## Na6Si3OS8 (P21/c)
BLYP results
lattice parameter a: 6.983 Å
b-axis length: 14.730 Å
unit cell dimension c: 17.983 Å
unit cell parameter beta: 110.20 degrees

## silver indium ditelluride (I-42d, #122)
B3LYP results
lattice parameter a: 6.661 Å
unit cell dimension c: 13.063 Å
expt.: a = 6.43, c = 12.59 Å (chalcopyrite)